First-principles data

rev-vdW-DF2 predicts that a bilayer of H-MoSTe (S-Mo-Te from the bottom) in AbA AbA stacking (site order: bottom to top, uppercase = anion) (remark: not checked against measurements; rough, as the gap is nearly or fully closed) has an electrostatic potential step Δφ across the slab (vacuum above minus below) of 2561.1 mV.

PBE0-D3(BJ)/SMD//B3LYP-D4 gives the rupture of the Si–Si bond in SiH(SiH3)F-SiH3 (a cluster representing silicon) by hydrolysis in aqueous medium with NH3 as promoter (1 M etchant, 3 more waters treated explicitly, associative channel) (remark: this method missed its lab check; the change with temperature is unreliable) a log10 k (Eyring, per bond, k in s⁻¹, 80 °C, 1 M etchant) of 3.9.

RPBE on rescaled rev-vdW-DF2 geometries gives nickel replacing one titanium atom 4.6 Å below the C54 TiSi2(131) surface terminated by silicon and titanium (indexed with a < b < c) (remark: the same calculation in rev-vdW-DF2 missed its lab check on pure metals) a Ni-for-Ti replacement energy (reference states: ferromagnetic solid for Ni, elemental solid for Ti) of 1.62 eV.

LAK on r2SCAN geometries gives an O atom (bonded to 3 In; 3.54 Å from the defect) at interstitial H (charge +1; as a hydroxyl; nearest metals In at 2.6 Å, In at 2.6 Å, In at 2.9 Å, In at 3.4 Å and In at 3.5 Å) in a-InZnO (In:Zn = 2:1) (remark: such values missed their lab check; a learned potential made the glass) a ¹⁷O quadrupole coupling C_Q (eQV_zz/h) of -2.79 MHz.

PBEsol gives Ru35Nb65 with an amorphous structure (generated by melt quenching) (remark: not fully relaxed; a learned potential made the glass) a typical Ru–Ru NN distance of 2.72 Å, a typical separation between each Ru atom and its closest Nb atom of 2.55 Å and a typical Nb–Nb NN distance of 2.74 Å.

PBEsol on r2SCAN+rVV10 geometries gives a T-phase (P4mm) PbTiO3 (001) layer between two grounded Pt (001) contacts (17 cation planes thick, ending in TiO2, fcc Pt strained to fit the film, abrupt single-domain model, with Al in place of all the outermost cations at its top interface, polarized toward the top interface, reached by spontaneous reversal from the opposite polarity) (remark: the same calculation in HSE06 missed its lab check; carriers spilled into the film in r2SCAN+rVV10, so barriers and fields reflect a pinned band edge, not the interface) an n-type Schottky barrier with polarisation pointing away from the interface of 0.52 eV, an electron barrier height for polarization directed toward the interface of -0.13 eV, a hole barrier height for polarization directed away from the interface of 1.12 eV and a hole barrier height for polarization directed toward the interface of 1.78 eV.

PBEsol ΔSCF on r2SCAN+rVV10 geometries predicts that an As atom (bonded to 3 Pt of the surface) of reacted AsH3 (split into As (on Pt) and 3 × H (on Pt)) on clean Pt(111) (surface coverage 0.94 nm⁻²) (remark: its lab check passed, but had no case like this; its calibration, in a metal, may not carry over; other products may be lower) has an As 3d5/2 core-level binding energy relative to EF (calibrated against one experimental peak) of 41.12 eV.

r2SCAN with semicore states predicts that an O atom (bonded to 4 In at 2.19 to 2.36 Å) in a-InGaO (In:Ga = 3:1) (quenched structure 6, no defects) (remark: such values missed their lab check; a learned potential made the glass) has a ¹⁷O quadrupole coupling C_Q (eQV_zz/h) of -2.73 MHz.

RPBE//r2SCAN+rVV10 predicts that the reaction GeH2* → Ge* + H2(g) (elimination from an adsorbed fragment; the group's H leaves with one of its own H atoms) bridging neighbouring atoms of two dimers in one row (Ge and Ge) on otherwise H-covered Ge(001)-2×1 (2.56 nm² cell) (remark: not checked against measurements) has a reaction barrier of 1.47 eV and an activation energy of the reverse reaction starting from the adsorbed products of 1.19 eV.

r2SCAN-D4/SMD//B3LYP-D4 with no outer waters predicts that the aqueous conversion of [Hf(C4H2O4)(OH)2(H2O)5] (dodecahedral, singlet, ligand bound by 1 carboxyl O) to [Hf(C4H3O4)(OH)3(H2O)2] (octahedral, singlet, ligand bound by 1 carboxyl O, protonated at carboxyl O) (balanced by liquid water; ligand, in any protonation state: maleate) (remark: not checked against measurements) has a Gibbs energy change under standard-state conditions at 25 °C of -9.3 kJ mol⁻¹.

LAK on r2SCAN geometries predicts that the nearest metal to an H on metal at an O vacancy holding one H (charge -1; with two electrons trapped on metals) in a-InGaO (In:Ga = 2:1) (remark: such values missed their lab check, which had only other elements; a learned potential made the glass; most sites may ionize in a larger cell; some sites include a lasting rearrangement of the glass; most sites are probably less stable than at charge +1) has an unsigned ¹¹⁵In QCC (C_Q), avg. of 8 In sites of 235 MHz, a minimum magnitude of the ¹¹⁵In quadrupolar coupling constant C_Q over 8 In sites of 79 MHz, a maximum magnitude of the ¹¹⁵In quadrupolar coupling constant C_Q over 8 In sites of 434 MHz and a ¹¹⁵In NQCC (C_Q) magnitude scatter (1σ, N = 8 In sites) of 100 MHz.

HSE06 predicts that the copper-gallium pair (Cu_i–Ga_Al) in alpha-Al2O3 (R-3c) (charge 0, spin 1/2, about C3 symmetry, nucleus: O with 3 Al at 1.84 to 2.04 Å and 1 Ga at 1.92 Å, 1.92 Å from the atom with the most spin, mean of 3 alike) (remark: this charge is never the stable one) has a ¹⁷O A_iso of -39.4 MHz, a ¹⁷O dipolar hyperfine coupling T (A∥ = a_iso + 2T) of -5.78 MHz, a nuclear quadrupole coupling constant of ¹⁷O of 2.82 MHz, an EFG asymmetry parameter η of 0.15, a spin-up minus spin-down electron count in the atom's Voronoi cell of 0.034 electrons and a s-orbital spin population in the atom's PAW sphere of 0.004 electrons.

r2SCAN predicts that an O atom (bonded to 1 Ga and 3 Zn; 2.87 Å from the defect) at interstitial H (charge +1; as a hydroxyl; nearest metals Zn at 2.5 Å, Zn at 2.5 Å, Zn at 2.5 Å, Zn at 2.8 Å and Zn at 2.8 Å) in a-GaZnO (Ga:Zn = 1:2) (remark: such values missed their lab check; a learned potential made the glass) has a ¹⁷O quadrupole coupling C_Q (eQV_zz/h) of 2.48 MHz and an EFG asymmetry parameter η of 0.79.

r2SCAN+rVV10 predicts that the reaction N-Zr(NH2)(NMe2)2* + NH3 → N-Zr(NH2)2(NMe2)* + HNMe2 (co-reactant's ligand exchange; following N-H* + Zr(NMe2)4 → N-Zr(NMe2)3* + HNMe2 and then N-Zr(NMe2)3* + NH3 → N-Zr(NH2)(NMe2)2* + HNMe2; the grafted Zr is bonded to one NH and one NH2 of the surface) on β-Si3N4(0001) with 6.0 NH2 and 6.0 NH per nm² (1.50 nm² cell) has a highest occupied level of the slab relative to the vacuum level before the reaction of -4.55 eV, an energy of the slab's lowest unoccupied state relative to the vacuum level before reaction of -1.00 eV and a change in the supercell dipole moment along the outward surface normal from the pre-reaction surface to the TS of 0.48 e Å.

HSE06 gives a zirconium dopant on a gallium site in zinc-blende GaP (F-43m) (energetically preferred configuration in each charge state) (remark: not checked against measurements) a relaxation volume in charge state 0 of 12.8 Å^3, a min. slope of formation energy vs. (001) biaxial tensile strain across orientational variants of the defect, charge 0 of -96 meV/%, a maximum dE_f/dε over defect orientations for biaxial tensile strain in the (001) plane, charge state 0 of -48 meV/%, a dE_f/dε for uniaxial stress ∥ [110] (ε > 0 in tension, q = 0, min. over orientations) of -47 meV/% and a rate of change of the formation energy with uniaxial-stress tensile strain along [110], q = 0, highest value over orientations of -23 meV/%.

r2SCAN predicts that an In atom (bonded to 5 O; 3.93 Å from the defect) at interstitial H (charge -1; as a hydroxyl; nearest metals In at 2.5 Å, In at 2.5 Å, Zn at 2.5 Å, In at 2.8 Å and In at 3.0 Å) in amorphous 4:1:1 indium-gallium-zinc oxide (remark: such values missed their lab check, which had only other elements; a learned potential made the glass; metals trap two of the electrons, and in HSE06 such forms are almost never as stable as charge +1; includes a lasting rearrangement of the glass) has a nuclear quadrupole interaction constant C_Q(¹¹⁵In) of -225 MHz and an EFG asymmetry parameter η of 0.75.

ωB97M-V/SMD//B3LYP-D4 predicts that the aqueous cleavage of the B-O bond of B(OH)2-OSi(OH)3 (a cluster model of borosilicate glass) by acid hydrolysis with H3O⁺ (4 further explicit waters, etchant at 1 mol/L, associative path) (remark: this method missed its lab check; in ωB97M-V/SMD it lies below a neighboring minimum, so is no barrier from that side; probably too high, as the hydronium must stay beside the bond) has a TS2 free energy referenced to the free reactants (H-transfer step, T = 25 °C) of 60.6 kJ mol⁻¹.

LDA gives wurtzite ZnS with Ca on 25% of the cation sites (stress-free, one quasi-random Zn36Ca12S48 cell, lowest unconstrained path found for polarization reversal in 48 formula units) (remark: not checked against measurements) a switching barrier Eb of 61.0 meV per formula unit.

RPBE predicts that cluster of 2 Re atoms on Cu(100) (lowest-energy isomer identified, without surface reaction) (remark: the same calculation in r2SCAN+rVV10 missed its lab check) has an energy gain per atom on clustering of isolated adatoms (positive if clustering is favorable) of 1.35 eV, a dissociation energy for loss of one atom as an isolated adatom of 2.70 eV, an E_form per atom (vs. bulk metal) of 3.01 eV and a mean adsorption energy per atom relative to free atoms (positive = exothermic) of 4.03 eV.

r2SCAN gives a Ga atom (bonded to 4 O; 2.92 Å from the defect) at an O vacancy holding one H (charge -1; as H on metal; the missing O was bonded to 1 Ga and 2 Zn; nearest metals Ga at 1.8 Å, Zn at 1.9 Å, Zn at 2.5 Å, Ga at 2.9 Å and Zn at 3.4 Å) in amorphous 1:3:6 indium-gallium-zinc oxide (remark: such values missed their lab check; a learned potential made the glass; it may ionize in a larger cell; metals trap two of the electrons, and in HSE06 such forms are almost never as stable as charge +1) a ⁷¹Ga C_Q of 10.5 MHz and an EFG asymmetry parameter η of 0.54.

r2SCAN gives ZnTe (F-43m) (in tension along [100], other stresses relaxed) (remark: past the first instability in r2SCAN) an elastic strain energy per atom under a tensile strain of 45% of 755.2 meV/atom and an elastic strain energy per atom under a tensile strain of 47.5% of 815.8 meV/atom.

HSE06-D3(BJ)//r2SCAN+rVV10 predicts that the reaction W(CO)6 → W(CO)5* + CO (neutral ligand's displacement) on monoclinic HfO2(-111) with hydroxyl coverages of 2.3 OH/nm² (terminal) and 2.3 OH/nm² (bridging) (1.31 nm² simulation cell) (remark: not checked against measurements; the barrier may be largely the molecule's release from another site) has an apparent activation energy (TS relative to the separated reactants) of 0.39 eV and an activation energy of the reverse reaction starting from the adsorbed products of 0.87 eV.

r2SCAN ΔSCF on HSE06 geometries predicts that a Si atom (bonded to 4 Si at 2.35 to 2.38 Å; 3.8 Å from the defect's centre; 9.3 Å into the Si from the interface) at a Si vacancy (charge 0; 9.3 Å into the Si from the interface) in a stack of Si3N4 film on the Si(001) substrate (remark: atoms' shifts narrowly missed their lab check; one small model of the interface; the frozen core made Si's shifts 12% too large in test molecules) has a silicon 2p core-electron binding energy relative to its average inside the Si with the defect absent of -0.13 eV.

r2SCAN predicts that an O atom (of a hydroxyl; neighbours Zn at 1.92 Å (which has 4 O), Zn at 2.08 Å (5 O), Zn at 2.09 Å (4 O); H at 1.003 Å; 1.0 Å from the defect) at interstitial H (charge +1; as a hydroxyl; nearest metals Zn at 2.5 Å, Zn at 2.6 Å, Zn at 2.6 Å, Zn at 2.7 Å and Zn at 2.7 Å) in a-GaZnO (Ga:Zn = 1:5) (remark: such values missed their lab check; a learned potential made the glass; includes a lasting rearrangement of the glass) has a ¹⁷O quadrupole coupling C_Q (eQV_zz/h) of -4.24 MHz and an EFG asymmetry parameter η of 0.42.

LDA on r2SCAN+rVV10 geometries predicts that a shorted capacitor of wurtzite Ga0.67Sc0.33N (0001) between Si-ended CoSi2(111) electrodes (8 cation planes thick, ordered alloy with zigzag chains of the rarer cation, fluorite-type CoSi2 strained to fit the film, abrupt single-domain model) (remark: the same calculation in HSE06 missed its lab check) has an n-type Schottky barrier with polarisation pointing away from the interface of 0.71 eV, an electron barrier height for polarization directed toward the interface of 1.26 eV, a hole barrier height for polarization directed away from the interface of 2.39 eV and a hole barrier height for polarization directed toward the interface of 1.85 eV.

RPBE//rev-vdW-DF2 predicts that CHOH(ads) → HCO(ads) + H(ads) on ε-TaN(10-11) (N termination) has an energy barrier for the surface reaction from the adsorbed initial state of 0.68 eV.

r2SCAN gives Si_P-doped InAlP2 (P-4m2) at 6.25% site fraction, 1.4×10²¹ Si/cm³ (ordered alloy supercell, periodic charge-neutral doping, pristine r2SCAN lattice constants, SOC not included) (remark: not checked against measurements) a doping-induced shift of the lowest VBM-derived level of -0.384 eV, a weight of the lowest split VBM level in the spectral function of 12 %, a shift of the second-lowest VBM sublevel (doped − undoped) of 0.229 eV, a spectral weight of the second-lowest sublevel of the split valence band edge of 42 %, a doping shift of the third-lowest level of the split valence-band edge of 0.364 eV and a third-lowest split VB-edge level spectral weight of 37 %.

r2SCAN+rVV10 with HSE06 band edges predicts that a germanium dopant on a gallium site in tetragonal GaAlSb2 (gallium aluminum antimonide) (P-4m2) (alloy with ordered site occupancies) (remark: not converged with the cell's size; spin-orbit coupling matters here, and is left out; this method missed its lab check) has a (+1/0) defect level above the top of the valence band of 1.02 eV and a (+1/0) defect level below the bottom of the conduction band of 0.07 eV.

r2SCAN gives W (Pm-3n) (A15 structure, in tension along [111], other stresses relaxed) a bond length d of the most stretched W–W pair at a tensile strain of 12.5% of 3.002 Å, a bond length d of the most stretched W–W pair at a tensile strain of 15% of 3.035 Å, a bond length d of the most stretched W–W pair at a tensile strain of 17.5% of 3.066 Å, a bond length d of the most stretched W–W pair at a tensile strain of 20% of 3.099 Å and a bond length d of the most stretched W–W pair at a tensile strain of 22.5% of 3.134 Å.

rev-vdW-DF2 gives the elementary step Al(N(CH3)2)2* + ZrBr4* → Al(N(CH3)2)2Br* + ZrBr3* over the Al-terminated D023 ZrAl3(110) slab a stretched Zr-Br bond length in the TS geometry (bond breaking) of 4.24 Å, a length of the forming Al-Br bond in the transition state of 3.04 Å, a ν‡ (magnitude of the imaginary frequency, fixed slab) of 57 1/cm, a total net Bader charge of the adsorbed species in the TS geometry of -1.97 e and a ZPE correction to the forward barrier of 0.00 eV.

optB88-vdW//rev-vdW-DF2 gives the reaction Rh(CH2CHCH2)(CO)2* → Rh(CO)2* + CH2CHCH2* on Rh(211) precovered with 7.5 CO per nm² (1.07 nm² cell) (remark: the same calculation in rev-vdW-DF2 missed its lab check on clean surfaces' barriers; the layer rearranges into a higher form than its reference, and a lower one may exist) an energy barrier for the surface reaction from the adsorbed initial state of 0.75 eV and an ETS relative to the gas-phase reactant of -1.65 eV.

HISS predicts that the vacancy-zirconium pair (v_O–Zr_Ga) in β-Ga2O3 (C2/m) (Ga site with 6 O at avg. 2.00 Å and O site with 4 Ga at avg. 2.01 Å, spin moment 1 μB for charge +2 and 0 μB for charge +1, metastable state at charges +2 and +1) (remark: one charge is never the lowest (negative U); the pair isn't bound at some charges; such values missed their lab check) has a reorganisation energy λ for q = +2, starting at the q = +1 equilibrium geometry of 1.34 eV, a Huang–Rhys factor for lattice relaxation after the charge-state change +1 → +2, evaluated in charge state +2 of 45, an effective mode energy in charge state +2, one-dimensional +2/+1 configuration coordinate of 25 meV, a reorganisation energy λ for q = +1, starting at the q = +2 equilibrium geometry of 1.35 eV, a Huang–Rhys factor for lattice relaxation after the charge-state change +2 → +1, evaluated in charge state +1 of 41 and an effective mode energy in charge state +1, one-dimensional +2/+1 configuration coordinate of 29 meV.